{"compound": "bcc Mo", "system": "substitutional Au atom (Au_Mo), substitution level 1/32", "method": "PBE", "lattice constant a [Å]": 3.167, "mean distance between the dopant and its 8 nearest neighbours [Å]": 2.816, "atomic volume change ΔΩ/Ω0 [%]": 0.365}
{"compound": "As1 Mg3 Sb1", "space_group": "Pm, No. 6", "system": "Li replacing Mg (Li_Mg) (10-fold site), substitution level 1/18", "method": "PBE", "lattice constant a [Å]": 4.316, "cell length b [Å]": 4.668, "c [Å]": 6.614, "mean distance between the dopant and its 10 nearest neighbours [Å]": 3.015, "atomic volume change ΔΩ/Ω0 [%]": -1.177}
{"compound": "Cd2 Se2 Te3 Zn3", "space_group": "R3m, No. 160", "system": "P replacing Te (P_Te) (next to 1 Cd and 3 Zn), 11.1% P substitution", "method": "PBE", "lattice constant a [Å]": 4.299, "mean distance between the dopant and its 4 nearest neighbours [Å]": 2.386, "atomic volume change ΔΩ/Ω0 [%]": -3.049}
{"compound": "N4 Nb1 O4 Ta3", "space_group": "Cm, No. 8", "method": "r2SCAN", "lattice constant a [Å]": 13.07, "cell length b [Å]": 3.862, "c [Å]": 6.740, "lattice parameter β (conventional cell) [deg]": 107.7}
{"compound": "N4 Zr3", "space_group": "I4_1/amd, No. 141", "method": "PBE", "lattice constant a [Å]": 6.480, "c [Å]": 9.156}
{"compound": "Cu2ZnSnSe4", "space_group": "I-42m", "method": "PBE", "lattice constant a [Å]": 5.769, "c [Å]": 11.54, "experiment": "a = 5.681, c = 11.34 Å (stannite, 300 K)"}
{"compound": "Cd1 O3 Sn2", "space_group": "C2/m, No. 12", "method": "PBE", "lattice constant a [Å]": 10.05, "cell length b [Å]": 5.586, "c [Å]": 8.724, "calculated density [g/cm^3]": 5.898, "mean nearest-neighbor separation [Å]": 2.194, "lattice parameter β (conventional cell) [deg]": 113.9}
{"compound": "Ge2 Hf1 Sn1", "space_group": "R3m, No. 160", "method": "PBE", "lattice constant a [Å]": 4.345, "c [Å]": 21.65}
{"compound": "rock-salt VC", "space_group": "Fm-3m", "system": "P substituting for C, 1 in 16", "method": "r2SCAN", "lattice constant a [Å]": 4.196, "mean distance between the dopant and its 6 nearest neighbours [Å]": 2.282, "atomic volume change ΔΩ/Ω0 [%]": 3.482}
{"compound": "Al1 As1 Ga1 P1", "space_group": "R3m, No. 160", "system": "Sn replacing Al (Sn_Al), substitution level 1/7", "method": "r2SCAN", "lattice constant a [Å]": 3.952, "c [Å]": 19.49, "mean distance between the dopant and its 4 nearest neighbours [Å]": 2.565, "atomic volume change ΔΩ/Ω0 [%]": 1.827}
{"compound": "Al1 Ga1 N2", "space_group": "Pmc2_1, No. 26", "method": "PBE", "lattice constant a [Å]": 3.173, "cell length b [Å]": 5.487, "c [Å]": 5.142}
{"compound": "Cu9 Ni1 Pt2", "space_group": "P4/mmm, No. 123", "system": "Mn replacing Cu (Mn_Cu) (site 1 of 4), 11.1% Mn substitution", "method": "LDA", "lattice constant a [Å]": 3.614, "c [Å]": 10.68, "mean distance between the dopant and its 12 nearest neighbours [Å]": 2.537, "atomic volume change ΔΩ/Ω0 [%]": 1.063}
{"compound": "Mo1 O6 W1", "space_group": "P2_1/m, No. 11", "method": "rev-vdW-DF2", "lattice constant a [Å]": 3.841, "cell length b [Å]": 3.738, "c [Å]": 14.21, "lattice parameter β (conventional cell) [deg]": 91.67}
{"compound": "zincblende AlP", "system": "Ge replacing Al (Ge_Al), substitution level 1/27", "method": "PBE", "lattice constant a [Å]": 5.502, "mean distance between the dopant and its 4 nearest neighbours [Å]": 2.395, "atomic volume change ΔΩ/Ω0 [%]": -0.211}
{"compound": "Co1 Fe2 Ni1", "space_group": "Pmm2, No. 25", "system": "Al replacing Ni (Al_Ni) (next to 3 Co, 8 Fe and 1 Ni), substitution level 1/6", "method": "PBEsol", "lattice constant a [Å]": 3.526, "cell length b [Å]": 4.942, "c [Å]": 7.445, "mean distance between the dopant and its 12 nearest neighbours [Å]": 2.513, "atomic volume change ΔΩ/Ω0 [%]": 0.309}
{"compound": "Hg1 P4", "space_group": "P2_1/c, No. 14", "system": "S replacing P (S_P) (next to 2 P), substitution level 1/24", "method": "r2SCAN", "lattice constant a [Å]": 5.563, "cell length b [Å]": 5.233, "c [Å]": 7.790, "mean distance between the dopant and its 2 nearest neighbours [Å]": 2.198, "atomic volume change ΔΩ/Ω0 [%]": 0.185}